At the DFT-r2SCAN level, Mo4Au3O12 [Im-3] (+2% biaxial strain in the (001) plane, other dimensions held) shows a mean density of states in a window of roughly ±0.4 eV centred on E_F of 0.287 states/eV per atom, an elastic strain energy of 13.90 meV/atom and a mean biaxial stress (tension positive) of 9.237 GPa.

At the DFT-PBEsol level, FeNi2Se4 [C2/m] (spins parallel) shows a mean density of states in a window of roughly ±0.4 eV centred on E_F of 0.786 states/eV per atom, a spin polarization near the Fermi level of -14.31 % and a largest local magnetic moment (spin contribution) of 0.660 μ_B.

According to LAK, Ruddlesden–Popper Sr3V2O7 [I4/mmm] has a mean density of states in a window of roughly ±0.4 eV centred on E_F of 0.319 states/eV per atom, a spin polarization near the Fermi level of 97.53 % and a largest local magnetic moment (spin contribution) of 1.013 μ_B.

According to LDA (VWN), Ir8Li3ZnGe4 [I4/mmm] has a mean density of states in a window of roughly ±0.4 eV centred on E_F of 0.244 states/eV per atom.

According to DFT-r2SCAN, FeCu9Zn2 [P4/mmm] has a mean density of states in a window of roughly ±0.4 eV centred on E_F of 0.438 states/eV per atom, a spin polarization near the Fermi level of -29.73 % and a largest local magnetic moment (spin contribution) of 3.101 μ_B.

At the DFT-PBEsol level, Ag3Au3In2 [C2] (+1% biaxial strain in the (001) plane) (remark: doubtful) shows a mean density of states in a window of roughly ±0.4 eV centred on E_F of 0.318 states/eV per atom and an elastic strain energy of 1.195 meV/atom.

At the BEEF-vdW level, Y4PbPTe2 [Imma] shows a mean density of states in a window of roughly ±0.4 eV centred on E_F of 0.306 states/eV per atom.

According to DFT-PBEsol, TaNb5Mo6 [Immm] (-3% biaxial strain in the (100) plane) has a mean density of states in a window of roughly ±0.4 eV centred on E_F of 0.648 states/eV per atom, an elastic strain energy of 33.88 meV/atom and a mean biaxial stress (tension positive) of -11.44 GPa.

According to DFT-HSE06, In2Se [Pnnm] (at 8 GPa) has a mean density of states in a window of roughly ±0.4 eV centred on E_F of 0.228 states/eV per atom.

According to DFT-PBEsol, Zr3Ta5N8 [Amm2] (on the lattice of Ta5Nb3N8) has a mean density of states in a window of roughly ±0.4 eV centred on E_F of 0.312 states/eV per atom, a G_VRH of 215.2 GPa, a Hill-averaged Young's modulus of 543.5 GPa, a Hill-averaged Poisson ratio of 0.263, a longitudinal sound velocity v_l (polycrystalline) of 7.217 km/s and a S-wave velocity of the polycrystalline material of 4.095 km/s.

According to SG4, Pt3O4 [Pm-3n] (-1.5% uniaxial strain along [001]) (remark: doubtful) has a mean density of states in a window of roughly ±0.4 eV centred on E_F of 0.653 states/eV per atom.

According to rVV10, TiV3Te8 [R-3m] (spins parallel) has a mean density of states in a window of roughly ±0.4 eV centred on E_F of 0.712 states/eV per atom, a spin polarization near the Fermi level of 48.78 % and a largest local magnetic moment (spin contribution) of 1.309 μ_B.